Q: What does r2SCAN meta-GGA give for Al₅Ga₃N₇P (P3m1)?
A: The volume per atom is 12 A^3/atom.